DFT results

At the GGA-PBE level, SiC (silicon carbide) [Cm] shows a smallest interatomic separation of 1.537 Å. At the GGA-PBE level, Na3HF2 [C2/m] shows a smallest interatomic separation of 2.343 Å. At the GGA-PBEsol level, BaHgPb [C2/m] shows a smallest interatomic separation of 2.901 Å. According to GGA-PBEsol, InAlPAs [Cc] has a smallest interatomic separation of 2.373 Å. At the GGA-PBEsol level, ordered In0.8Ga0.2Te [C2/m] shows a smallest interatomic separation of 2.980 Å. According to GGA-PBE, Co3PdGe4 [C2/m] has a smallest interatomic separation of 2.390 Å. At the GGA-PBE level, beta-lutetium pyrosilicate shows a smallest interatomic separation of 1.640 Å. At the GGA-PBEsol level, a (100)-oriented surface of Pt2NiTe3 [C2/m] (8.3 Å film) (remark: doubtful) shows a smallest interatomic separation of 2.416 Å. At the GGA-PBE level, HfVO4 [Pc] shows a smallest interatomic separation of 1.826 Å. At the GGA-PBEsol level, TiIrSi2 [P21/m] shows a smallest interatomic separation of 2.421 Å. According to GGA-PBE, PtPd2Hg [C2/m] has a smallest interatomic separation of 2.806 Å. According to GGA-PBE, LiAg3Cl4 [C2/m] has a smallest interatomic separation of 2.660 Å. At the GGA-PBE level, Zr2Ti3N5 [C2/m] shows a smallest interatomic separation of 2.115 Å. At the GGA-PBE level, Mg2Ag5 [C2/m] shows a smallest interatomic separation of 2.899 Å. At the GGA-PBE level, TiPdSi2 [P21/m] shows a smallest interatomic separation of 2.336 Å. At the GGA-PBEsol level, the (010) surface of CsInTe3 [P21/c] (6.6 Å film) (remark: doubtful) shows a smallest interatomic separation of 2.763 Å.